Relaxed structures from a DFT study of the etch step (*As)2(*AsCl)GaCl → the surface without it + GaCl(g) (GaCl leaving; once the site has reacted with 1 Cl2) on bare GaAs(110)

They can include metastable forms, forms that only their symmetry keeps from distorting, and reference structures, such as a clean host or a free molecule. Many lattices were held, and may come from another functional. Learned potentials proposed many of the starting structures, and made any amorphous part.

A slab (30 As, 2 Cl and 30 Ga atoms), relaxed in r2SCAN+rVV10 with the first 24 atoms held:
62
Lattice="11.9803 0 0 0 11.2952 0 0 0 22.5" pbc="T T F"
As 1.997 1.584 6
As 5.99 1.583 6
As 9.984 1.584 6
As 1.997 7.231 6
As 5.99 7.231 6
As 9.984 7.231 6
Ga 0 0.397 6.671
Ga 3.993 0.396 6.671
Ga 7.987 0.396 6.671
Ga 0 6.044 6.671
Ga 3.993 6.044 6.671
Ga 7.987 6.044 6.671
Ga 1.996 2.787 8.159
Ga 5.99 2.787 8.159
Ga 9.984 2.787 8.159
As 0 4.211 8.239
As 3.993 4.21 8.239
As 7.987 4.21 8.239
Ga 1.997 8.434 8.158
Ga 5.99 8.434 8.159
Ga 9.984 8.434 8.158
As 0 9.858 8.238
As 3.993 9.858 8.238
As 7.987 9.858 8.238
As 1.993 1.43 10.232
As 5.984 1.392 10.182
As 9.991 1.426 10.236
Ga 0.001 5.641 10.239
Ga 3.984 5.656 10.238
Ga 7.99 5.658 10.235
As 1.989 7.091 10.24
As 5.987 7.094 10.25
As 9.992 7.085 10.232
Ga 3.968 11.275 10.25
Ga 8.004 11.288 10.23
Ga 0.006 11.279 10.251
Ga 5.977 2.856 12.13
As 0.008 4.193 12.222
As 3.968 4.219 12.235
As 7.994 4.211 12.223
As 7.989 9.83 12.213
Ga 1.998 2.747 12.322
Ga 9.985 2.786 12.3
Ga 2.018 8.432 12.328
Ga 5.946 8.434 12.349
Ga 10.005 8.417 12.318
As 0.01 9.867 12.266
As 3.987 9.905 12.263
Ga 8.177 0.332 13.789
Ga 0.017 0.411 13.849
Ga 0 6.029 13.788
Ga 3.992 6.043 13.831
Ga 7.962 6.03 13.81
As 5.948 1.318 14.052
Ga 3.745 0.041 14.249
As 10.016 1.639 14.519
As 1.959 1.654 14.512
As 1.981 7.22 14.484
As 5.99 7.231 14.502
As 9.977 7.207 14.468
Cl 6.125 2.825 15.655
Cl 3.999 10.112 16.036

A slab (30 As, 2 Cl and 30 Ga atoms), relaxed in r2SCAN+rVV10 with the first 24 atoms held:
62
Lattice="11.9803 0 0 0 11.2952 0 0 0 25" pbc="T T F"
As 1.997 1.584 6
As 5.99 1.583 6.001
As 9.984 1.584 6
As 1.997 7.231 6
As 5.99 7.231 6
As 9.984 7.231 6
Ga 0 0.397 6.671
Ga 3.993 0.396 6.671
Ga 7.987 0.396 6.671
Ga 0 6.044 6.671
Ga 3.993 6.044 6.671
Ga 7.987 6.044 6.671
Ga 1.996 2.787 8.159
Ga 5.99 2.787 8.159
Ga 9.984 2.787 8.159
As 0 4.211 8.239
As 3.993 4.21 8.239
As 7.987 4.21 8.239
Ga 1.997 8.434 8.158
Ga 5.99 8.434 8.159
Ga 9.984 8.434 8.158
As 0 9.858 8.238
As 3.993 9.858 8.238
As 7.987 9.858 8.238
As 1.995 1.434 10.236
As 5.983 1.393 10.183
As 9.992 1.428 10.238
Ga 0.002 5.644 10.24
Ga 3.986 5.658 10.237
Ga 7.992 5.661 10.233
As 1.991 7.094 10.241
As 9.992 7.089 10.237
Ga 0.007 11.283 10.248
Ga 8.004 11.289 10.231
As 5.989 7.098 10.252
Ga 3.968 11.276 10.253
Ga 5.979 2.858 12.13
As 0.011 4.201 12.228
As 3.97 4.223 12.236
As 7.998 4.213 12.221
As 7.988 9.843 12.224
Ga 1.999 2.752 12.328
Ga 9.991 2.788 12.304
Ga 2.02 8.437 12.33
Ga 10.001 8.423 12.326
As 0.009 9.868 12.263
As 3.988 9.913 12.271
Ga 5.949 8.442 12.352
Ga 8.175 0.344 13.806
Ga 0.018 0.406 13.847
Ga 0.006 6.038 13.797
Ga 7.973 6.032 13.809
Ga 4.007 6.054 13.824
As 5.948 1.33 14.061
Ga 3.746 0.046 14.263
As 10.024 1.642 14.524
As 1.956 1.653 14.521
As 1.993 7.228 14.486
As 6.001 7.238 14.502
As 9.981 7.212 14.478
Cl 6.123 2.852 15.65
Cl 4.023 10.12 16.047

A slab (30 As, 2 Cl and 30 Ga atoms), relaxed in r2SCAN+rVV10 with the first 24 atoms held:
62
Lattice="11.9803 0 0 0 11.2952 0 0 0 25" pbc="T T F"
As 1.997 1.584 6
As 5.99 1.583 6.001
As 9.984 1.584 6
As 1.997 7.231 6
As 5.99 7.231 6
As 9.984 7.231 6
Ga 0 0.397 6.671
Ga 3.993 0.396 6.671
Ga 7.987 0.396 6.671
Ga 0 6.044 6.671
Ga 3.993 6.044 6.671
Ga 7.987 6.044 6.671
Ga 1.996 2.787 8.159
Ga 5.99 2.787 8.159
Ga 9.984 2.787 8.159
As 0 4.211 8.239
As 3.993 4.21 8.239
As 7.987 4.21 8.239
Ga 1.997 8.434 8.158
Ga 5.99 8.434 8.159
Ga 9.984 8.434 8.158
As 0 9.858 8.238
As 3.993 9.858 8.238
As 7.987 9.858 8.238
Ga 3.963 0.008 10.222
Ga 11.944 0.005 10.208
As 1.978 1.419 10.162
As 5.979 1.429 10.244
As 9.968 1.444 10.241
Ga 7.986 5.666 10.246
As 2.034 7.013 10.182
As 10.006 7.038 10.228
Ga 0.039 5.575 10.282
Ga 4.056 5.628 10.269
As 5.978 7.185 10.332
Ga 7.98 11.291 10.251
Ga 1.928 8.458 12.124
As 11.891 9.791 12.087
As 8.114 4.208 12.211
Ga 2.198 2.524 12.33
Ga 6.12 2.802 12.298
As 0.174 4.065 12.277
As 4.054 4.184 12.3
Ga 9.912 8.382 12.289
As 7.985 9.941 12.312
As 3.73 10.126 12.346
Ga 10.121 2.709 12.377
Ga 5.874 8.654 12.464
Ga 11.9 5.947 13.755
Ga 7.935 5.973 13.841
Ga 4.051 6.077 13.826
Ga 8.398 0.489 13.883
As 2.73 0.628 13.921
Ga 0.305 11.178 14.022
As 1.911 7.224 14.292
As 6.285 1.572 14.448
As 10.456 1.496 14.539
As 9.973 7.19 14.476
As 5.988 7.294 14.532
Cl 7.086 3.384 15.543
Ga 0.804 9.261 15.579
Cl 1.174 8.87 17.668

A slab (30 As, 1 Cl and 29 Ga atoms), relaxed in r2SCAN+rVV10 with the first 24 atoms held:
60
Lattice="11.9803 0 0 0 11.2952 0 0 0 25" pbc="T T F"
As 1.997 1.584 6
As 5.99 1.583 6.001
As 9.984 1.584 6
As 1.997 7.231 6
As 5.99 7.231 6
As 9.984 7.231 6
Ga 0 0.397 6.671
Ga 3.993 0.396 6.671
Ga 7.987 0.396 6.671
Ga 0 6.044 6.671
Ga 3.993 6.044 6.671
Ga 7.987 6.044 6.671
Ga 1.996 2.787 8.159
Ga 5.99 2.787 8.159
Ga 9.984 2.787 8.159
As 0 4.211 8.239
As 3.993 4.21 8.239
As 7.987 4.21 8.239
Ga 1.997 8.434 8.158
Ga 5.99 8.434 8.159
Ga 9.984 8.434 8.158
As 0 9.858 8.238
As 3.993 9.858 8.238
As 7.987 9.858 8.238
As 1.967 1.402 10.146
As 5.975 1.405 10.221
As 9.974 1.433 10.236
Ga 7.97 5.685 10.237
As 10.006 7.043 10.226
As 2.037 7.058 10.22
Ga 3.952 11.291 10.228
Ga 7.98 11.284 10.245
Ga 11.941 11.268 10.223
Ga 0.056 5.6 10.273
Ga 4.044 5.637 10.266
As 5.966 7.197 10.329
As 11.891 9.74 12.142
As 8.08 4.21 12.185
Ga 2.186 2.585 12.262
Ga 6.119 2.767 12.262
Ga 10.109 2.798 12.301
As 0.176 4.118 12.273
As 4.08 4.156 12.267
Ga 1.96 8.426 12.261
Ga 9.884 8.356 12.31
As 7.976 9.927 12.297
As 3.724 10.15 12.374
Ga 5.865 8.636 12.495
Ga 0.282 0.247 13.661
Ga 8.388 0.487 13.832
Ga 0.013 6.005 13.793
Ga 3.978 6.037 13.796
Ga 7.946 5.979 13.811
As 2.681 0.686 13.907
As 6.26 1.514 14.401
As 1.985 7.241 14.442
As 10.408 1.603 14.478
As 5.961 7.223 14.505
As 9.969 7.16 14.472
Cl 7.011 3.311 15.543
